{"compound": "ReS3TaTe", "space_group": "P3m1", "method": "rev-vdW-DF2", "density of states within about 0.2 eV of the Fermi level [states/eV per atom]": 0.725}
{"compound": "FePdPt2", "space_group": "P4/mmm", "system": "[110] axis strained uniaxially by +0.75%", "method": "HSE06", "density of states within about 0.2 eV of the Fermi level [states/eV per atom]": 0.415, "largest spin moment on one atom [μB]": 3.836, "energy relative to the unstrained cell [meV/atom]": 0.728, "uniaxial stress, positive in tension [GPa]": 1.922}
{"compound": "HfSe4Sn", "space_group": "C2/m", "method": "LDA", "density of states within about 0.2 eV of the Fermi level [states/eV per atom]": 0.286}
{"compound": "orthorhombic B19 NiTi", "method": "HSE06", "density of states within about 0.2 eV of the Fermi level [states/eV per atom]": 0.403, "mean Fermi velocity [10⁵ m/s]": 4.490}
{"compound": "SiZr2", "space_group": "P-62m", "method": "TPSS", "density of states within about 0.2 eV of the Fermi level [states/eV per atom]": 0.728}
{"compound": "AgIrSi2Zn4", "space_group": "P-6m2", "system": "with the lattice vectors of IrRhZn4Si2", "method": "HSEsol", "density of states within about 0.2 eV of the Fermi level [states/eV per atom]": 0.181}
{"compound": "Al3CaSr2", "space_group": "P4/mmm", "method": "BLYP", "density of states within about 0.2 eV of the Fermi level [states/eV per atom]": 0.612}
{"compound": "CdSnTe2", "space_group": "R-3m", "system": "with the lattice vectors of MgSnTe2", "method": "r2SCAN", "density of states within about 0.2 eV of the Fermi level [states/eV per atom]": 0.219, "mean Fermi velocity [10⁵ m/s]": 5.858, "Drude plasma energy (mean over directions) [eV]": 2.501, "Drude plasma energy (in the basal plane) [eV]": 2.466, "Drude plasma energy (along c) [eV]": 2.570, "resistivity times mean free path, ρλ (mean over directions) [10⁻¹⁶ Ω m²]": 49.55}
{"compound": "CaGe2PtSi", "space_group": "I4mm", "method": "WC", "density of states within about 0.2 eV of the Fermi level [states/eV per atom]": 0.325}
{"compound": "Cu2Ti3", "space_group": "I4/mmm", "system": "pressurized to 4 GPa", "method": "PBEsol", "density of states within about 0.2 eV of the Fermi level [states/eV per atom]": 1.023}
{"compound": "TaV2", "space_group": "P-3m1", "method": "HSE06", "density of states within about 0.2 eV of the Fermi level [states/eV per atom]": 1.232, "mean Fermi velocity [10⁵ m/s]": 3.294}
{"compound": "IrMgZn2", "space_group": "P4/mmm", "method": "LDA", "density of states within about 0.2 eV of the Fermi level [states/eV per atom]": 0.409, "mean Fermi velocity [10⁵ m/s]": 6.662}
{"compound": "InPdSn", "space_group": "F-43m", "method": "HSE06", "density of states within about 0.2 eV of the Fermi level [states/eV per atom]": 0.293, "mean Fermi velocity [10⁵ m/s]": 12.23, "shear modulus (Hill average) [GPa]": 29.23, "Young's modulus (Hill average) [GPa]": 78.52, "elastic constant C11 [GPa]": 119.3, "elastic constant C12 [GPa]": 65.38}
{"compound": "CoSn2", "space_group": "Fm-3m", "method": "r2SCAN", "density of states within about 0.2 eV of the Fermi level [states/eV per atom]": 0.559, "mean Fermi velocity [10⁵ m/s]": 5.903}
{"compound": "GeLaPRu2", "space_group": "I4mm", "method": "LDA", "density of states within about 0.2 eV of the Fermi level [states/eV per atom]": 0.446}
{"compound": "YZnGa", "space_group": "P63mc", "method": "LDA", "density of states within about 0.2 eV of the Fermi level [states/eV per atom]": 0.162}
{"compound": "Sc3SeTe2", "space_group": "P-3m1", "system": "[0001] axis strained uniaxially by -3%", "method": "sX-LDA", "density of states within about 0.2 eV of the Fermi level [states/eV per atom]": 0.553}
{"compound": "IrMoNbTi", "space_group": "F-43m", "method": "HSE06", "density of states within about 0.2 eV of the Fermi level [states/eV per atom]": 0.213, "mean Fermi velocity [10⁵ m/s]": 4.088, "shear modulus (Hill average) [GPa]": 120.8, "Young's modulus (Hill average) [GPa]": 312.2, "elastic constant C11 [GPa]": 478.6, "elastic constant C12 [GPa]": 135.7}
{"compound": "Au2TiZn", "space_group": "P4/mmm", "method": "LDA+SOC", "density of states within about 0.2 eV of the Fermi level [states/eV per atom]": 0.803}
{"compound": "La4AuGa", "space_group": "P4/mmm", "method": "WC", "density of states within about 0.2 eV of the Fermi level [states/eV per atom]": 1.090}
{"compound": "PtRu3", "space_group": "Pm-3m", "system": "with the lattice vectors of PtCu3", "method": "mBEEF", "density of states within about 0.2 eV of the Fermi level [states/eV per atom]": 0.774, "mean Fermi velocity [10⁵ m/s]": 7.399}
{"compound": "BaC2Ru2", "space_group": "I4/mmm", "method": "BLYP", "density of states within about 0.2 eV of the Fermi level [states/eV per atom]": 0.477}
{"compound": "NbRh", "space_group": "P4/mmm", "method": "vdW-DF-cx", "density of states within about 0.2 eV of the Fermi level [states/eV per atom]": 0.823, "mean Fermi velocity [10⁵ m/s]": 6.090}
{"compound": "HfRu2Si2", "space_group": "I4/mmm", "method": "LDA", "density of states within about 0.2 eV of the Fermi level [states/eV per atom]": 0.369}